Calculated properties

- In0.25Ga0.75As0.1875Sb0.8125/In0.125Al0.875As0.375Sb0.625 heterojunction grown on GaSb(110): HSE06 + spin-orbit coupling conduction band offset Ec(In0.125Al0.875As0.375Sb0.625) − Ec(In0.25Ga0.75As0.1875Sb0.8125) 0.631 eV, valence band offset Ev(In0.25Ga0.75As0.1875Sb0.8125) − Ev(In0.125Al0.875As0.375Sb0.625) 0.493 eV, calculated Eg(In0.25Ga0.75As0.1875Sb0.8125) 0.343 eV, calculated Eg(In0.125Al0.875As0.375Sb0.625) 1.467 eV
- Si0.4375Ge0.5625/Ge heterojunction grown on Si0.375Ge0.625(110): HSE06 + spin-orbit coupling conduction band offset Ec(Ge) − Ec(Si0.4375Ge0.5625) 0.060 eV, valence band offset Ev(Si0.4375Ge0.5625) − Ev(Ge) -0.442 eV, calculated Eg(Si0.4375Ge0.5625) 0.984 eV, calculated Eg(Ge) 0.602 eV
- Al0.6875Ga0.3125N/In0.0625Al0.9375N heterojunction grown on AlN(0001): HSE06 + spin-orbit coupling conduction band offset Ec(In0.0625Al0.9375N) − Ec(Al0.6875Ga0.3125N) 0.091 eV, calculated Eg(Al0.6875Ga0.3125N) 4.797 eV, calculated Eg(In0.0625Al0.9375N) 4.974 eV
- In0.625Al0.25Ga0.125As/In0.125Ga0.875As0.5Sb0.5 heterojunction grown on InP(001): HSE06 + spin-orbit coupling conduction band offset Ec(In0.125Ga0.875As0.5Sb0.5) − Ec(In0.625Al0.25Ga0.125As) 0.265 eV, valence band offset Ev(In0.625Al0.25Ga0.125As) − Ev(In0.125Ga0.875As0.5Sb0.5) -0.537 eV, calculated Eg(In0.625Al0.25Ga0.125As) 0.924 eV, calculated Eg(In0.125Ga0.875As0.5Sb0.5) 0.652 eV